First-principles data

Within r²SCAN+rVV10, a surface O atom (bonded to Si, and to Sb of the adsorbate; 0.3 Å below the adsorbate-free surface's top heavy atom) beside the adsorbed product of the step O-Sb(OEt)2* + H → O-Sb(OEt)* + EtOH (earlier: Sb(OEt)3 binds at O-H and loses OEt as EtOH) on OH-terminated α-cristobalite SiO<sub>2</sub>(101) bearing 4.9 single Si–OH groups per square nanometer (adsorbed at an areal density of 0.61/nm²) (remark: the product may have lower forms) is found to have a bond length O-Si of 1.61 Å and a bond length O-Sb (to the adsorbate) of 1.98 Å.